Simulation summary

AgAu7Ga2Sb2 (I4/mmm) by r²SCAN => electrons per atom (filled shells, Ag 4d) 9.9, band centre from the Fermi level (filled shells, Ag 4d) -4.52 eV, electrons per atom (filled shells, Au 5d) 9.6, band centre from the Fermi level (filled shells, Au 5d) -4.81 eV, electrons per atom (filled shells, Ga 4s) 1.5, band centre from the Fermi level (filled shells, Ga 4s) -6.11 eV
Hf3NbAl2 (P-3m1) by r²SCAN => electrons per atom (filled shells, Hf 5d) 3.1, band centre from the Fermi level (filled shells, Hf 5d) -1.73 eV, electrons per atom (filled shells, Nb 4d) 4.3, band centre from the Fermi level (filled shells, Nb 4d) -1.39 eV, electrons per atom (filled shells, Al 3p) 2.4, band centre from the Fermi level (filled shells, Al 3p) -2.31 eV
triclinic Rb4(O2)3 (P1) by r²SCAN => electrons per atom (filled shells, Rb 4p) 6.0, band centre from the Fermi level (filled shells, Rb 4p) -11.11 eV, electrons per atom (filled shells, O 2p) 4.4, band centre from the Fermi level (filled shells, O 2p) -4.05 eV
triclinic C14H17N3O2 (P-1) by r2SCAN+rVV10 => electrons per atom (filled shells, C 2p) 2.7, band centre from the valence band top (filled shells, C 2p) -4.50 eV, electrons per atom (filled shells, H 1s) 0.6, band centre from the valence band top (filled shells, H 1s) -5.01 eV, electrons per atom (filled shells, O 2p) 4.7, band centre from the valence band top (filled shells, O 2p) -3.60 eV
rhombohedral Li8GdO6 (R-3) by r²SCAN => electrons per atom (filled shells, Gd 5d) 1.4, band centre from the Fermi level (filled shells, Gd 5d) -2.21 eV, electrons per atom (filled shells, Gd 4f) 7.0, band centre from the Fermi level (filled shells, Gd 4f) -2.20 eV, electrons per atom (filled shells, O 2p) 5.2, band centre from the Fermi level (filled shells, O 2p) -1.45 eV
Sc4SbSe2S (P2/m) by r²SCAN => electrons per atom (filled shells, Sc 3d) 1.9, band centre from the Fermi level (filled shells, Sc 3d) -3.11 eV, electrons per atom (filled shells, Sb 5s) 1.5, band centre from the Fermi level (filled shells, Sb 5s) -10.25 eV, electrons per atom (filled shells, Sb 5p) 4.0, band centre from the Fermi level (filled shells, Sb 5p) -3.16 eV
tetragonal Ag4PaF10 (I4/m) by r²SCAN => electrons per atom (filled shells, F 2p) 5.5, band centre from the Fermi level (filled shells, F 2p) -4.22 eV
monoclinic Ca2TiRuO6 (P2_1/c) by r²SCAN => electrons per atom (filled shells, Ti 3d) 2.1, band centre from the Fermi level (filled shells, Ti 3d) -5.03 eV, electrons per atom (filled shells, Ru 4d) 5.9, band centre from the Fermi level (filled shells, Ru 4d) -4.30 eV, electrons per atom (filled shells, O 2p) 5.0, band centre from the Fermi level (filled shells, O 2p) -4.37 eV
monoclinic Ca2HgCl6 (C2/m) by r2SCAN+rVV10 => electrons per atom (filled shells, Hg 5d) 10, band centre from the valence band top (filled shells, Hg 5d) -5.04 eV, electrons per atom (filled shells, Cl 3p) 5.7, band centre from the valence band top (filled shells, Cl 3p) -1.54 eV
C20H16Cu2N4O21V8 (P-1) by r2SCAN+rVV10 => electrons per atom (filled shells, V 3d) 3.0, band centre from the valence band top (filled shells, V 3d) -5.28 eV, electrons per atom (filled shells, C 2p) 2.6, band centre from the valence band top (filled shells, C 2p) -6.12 eV, electrons per atom (filled shells, O 2p) 4.8, band centre from the valence band top (filled shells, O 2p) -4.59 eV
orthorhombic MgZnPtO4 (Imma) by r²SCAN => electrons per atom (filled shells, Zn 3d) 9.9, band centre from the valence band top (filled shells, Zn 3d) -5.32 eV, electrons per atom (filled shells, Pt 5d) 7.7, band centre from the valence band top (filled shells, Pt 5d) -3.99 eV, electrons per atom (filled shells, O 2p) 5.2, band centre from the valence band top (filled shells, O 2p) -3.85 eV
La2CoRhN (P4/mmm) by r²SCAN => electrons per atom (filled shells, La 5d) 2.0, band centre from the Fermi level (filled shells, La 5d) -2.30 eV, electrons per atom (filled shells, La 4f) 0.2, band centre from the Fermi level (filled shells, La 4f) -1.88 eV, electrons per atom (filled shells, Co 3d) 7.5, band centre from the Fermi level (filled shells, Co 3d) -2.34 eV
triclinic C26H36N2O6P2 (P-1) by r2SCAN+rVV10 => electrons per atom (filled shells, O 2p) 4.7, band centre from the valence band top (filled shells, O 2p) -3.58 eV, electrons per atom (filled shells, N 2p) 3.8, band centre from the valence band top (filled shells, N 2p) -4.38 eV
tetragonal Sr2Au3Al4Si (P-4m2) by r²SCAN => electrons per atom (filled shells, Au 5d) 9.6, band centre from the Fermi level (filled shells, Au 5d) -5.45 eV, electrons per atom (filled shells, Al 3p) 2.5, band centre from the Fermi level (filled shells, Al 3p) -3.12 eV, electrons per atom (filled shells, Si 3p) 3.1, band centre from the Fermi level (filled shells, Si 3p) -3.40 eV
tetragonal BaRhAl4Si2 (P4/mmm) by r²SCAN => electrons per atom (filled shells, Ba 5p) 5.9, band centre from the Fermi level (filled shells, Ba 5p) -13.42 eV, electrons per atom (filled shells, Rh 4d) 8.6, band centre from the Fermi level (filled shells, Rh 4d) -3.18 eV, electrons per atom (filled shells, Al 3p) 2.1, band centre from the Fermi level (filled shells, Al 3p) -3.87 eV
hexagonal MnRuGe (P-62m) by r²SCAN => electrons per atom (filled shells, Mn 3d) 5.6, band centre from the Fermi level (filled shells, Mn 3d) -2.96 eV, electrons per atom (filled shells, Ru 4d) 7.6, band centre from the Fermi level (filled shells, Ru 4d) -2.52 eV, electrons per atom (filled shells, Ge 4s) 1.4, band centre from the Fermi level (filled shells, Ge 4s) -9.75 eV
trigonal K3Ca2VF9 (P-3m1) by r2SCAN+U => electrons per atom (filled shells, K 3p) 6.0, band centre from the valence band top (filled shells, K 3p) -15.23 eV, electrons per atom (filled shells, V 3d) 3.4, band centre from the valence band top (filled shells, V 3d) -0.82 eV, electrons per atom (filled shells, F 2p) 5.8, band centre from the valence band top (filled shells, F 2p) -6.16 eV
CoGaAlO4 (P4122) by r2SCAN+U => electrons per atom (filled shells, Co 3d) 7.2, band centre from the valence band top (filled shells, Co 3d) -2.39 eV, electrons per atom (filled shells, Ga 4s) 0.5, band centre from the valence band top (filled shells, Ga 4s) -6.86 eV, electrons per atom (filled shells, Ga 4p) 0.7, band centre from the valence band top (filled shells, Ga 4p) -4.97 eV
parawollastonite (CaSiO3) by r²SCAN => electrons per atom (filled shells, Si 3p) 0.9, band centre from the valence band top (filled shells, Si 3p) -3.81 eV, electrons per atom (filled shells, O 2p) 5.2, band centre from the valence band top (filled shells, O 2p) -2.05 eV
cubic Ba4Bi3MgO12 (Im-3m) by r²SCAN => electrons per atom (filled shells, O 2p) 5.1, band centre from the Fermi level (filled shells, O 2p) -3.25 eV
cubic ZrPd3 (Pm-3m) by r²SCAN => electrons per atom (filled shells, Zr 4d) 2.8, band centre from the Fermi level (filled shells, Zr 4d) -4.16 eV, electrons per atom (filled shells, Pd 4d) 9.2, band centre from the Fermi level (filled shells, Pd 4d) -4.30 eV
Ba2AuGa7 (P-4m2) by r²SCAN => electrons per atom (filled shells, Ba 5p) 5.9, band centre from the Fermi level (filled shells, Ba 5p) -13.53 eV, electrons per atom (filled shells, Au 5d) 9.6, band centre from the Fermi level (filled shells, Au 5d) -4.75 eV, electrons per atom (filled shells, Ga 4s) 1.2, band centre from the Fermi level (filled shells, Ga 4s) -6.30 eV
tetragonal Pt6Cu2In (P4_2/mnm) by r²SCAN => electrons per atom (filled shells, Pt 5d) 9.0, band centre from the Fermi level (filled shells, Pt 5d) -3.27 eV, electrons per atom (filled shells, Cu 3d) 9.7, band centre from the Fermi level (filled shells, Cu 3d) -2.46 eV, electrons per atom (filled shells, In 5s) 1.1, band centre from the Fermi level (filled shells, In 5s) -7.17 eV
rhombohedral SrMg3(CO3)4 (R32) by r²SCAN => electrons per atom (filled shells, C 2p) 1.4, band centre from the valence band top (filled shells, C 2p) -6.15 eV, electrons per atom (filled shells, O 2p) 4.9, band centre from the valence band top (filled shells, O 2p) -3.30 eV